Calculations on Si_Ga (next to 3 As and 1 P) in In5Ga3PAs7 (space group Pmm2) (1 in 6) with DFT-PBEsol (remark: doubtful) yield a substitution energy E_sub of 1.01 eV.
With DFT (LDA), we obtain for Ti_V in NaCaVO4 (space group Cmcm) (1 in 4) (remark: doubtful: it includes the strain energy of another functional's geometry) a substitution energy E_sub of 1.50 eV.
With r²SCAN+rVV10, we obtain for Ta substituting for Nb in wolframite-type ScNbO4 (space group P2/c) (1 in 4) (remark: doubtful: it includes the strain energy of another functional's geometry) a substitution energy E_sub of -0.71 eV.
With SevenNet-l3i5 (machine-learned potential), we obtain for Co substituting for Si in VSi2 (space group P3212) (1 in 18) a substitution energy E_sub of 0.46 eV.
Calculations on Ni_W in hexagonal tungsten mononitride (space group P-6m2) (1 in 18) with rev-vdW-DF2 (remark: doubtful: it includes the strain energy of another functional's geometry) yield a substitution energy E_sub of -1.03 eV.
Calculations on Te substituting for At (site 1 of 2) in LaFAt2 (space group R3m) (1 in 14) with HSE06+D3(BJ) (remark: doubtful: it includes the strain energy of another functional's geometry) yield a substitution energy E_sub of 2.43 eV.
Calculations on Pb substituting for Mg in MgLaNi2As2 (space group C2/m) (1 in 4) with DFT-PBEsol yield a substitution energy E_sub of 2.53 eV.
Calculations on Er_La in tetragonal lanthanum vanadate (1 in 6) with DFT-PBEsol yield a substitution energy E_sub of 1.26 eV.
With DFT (LDA), we obtain for Pt_Cd in stannite copper cadmium tin sulfide (1 in 4) (remark: doubtful: it includes the strain energy of another functional's geometry) a substitution energy E_sub of 1.68 eV.
With DFT-HSE06, we obtain for Cr substituting for Ge (6-fold site) in titanite-type CaGe2O5 (space group C2/c) (1 in 8) a substitution energy E_sub of -0.60 eV.
With BEEF-vdW, we obtain for Pb_Al (11-fold site) in MgPtAl5 (space group P4/mmm) (1 in 20) (remark: doubtful: it includes the strain energy of another functional's geometry) a substitution energy E_sub of 1.49 eV.
With DFT (LDA), we obtain for Ag_Cd (site 2 of 3) in MgCdS2 (space group P3m1) (1 in 9) (remark: doubtful: it includes the strain energy of another functional's geometry) a substitution energy E_sub of 1.93 eV.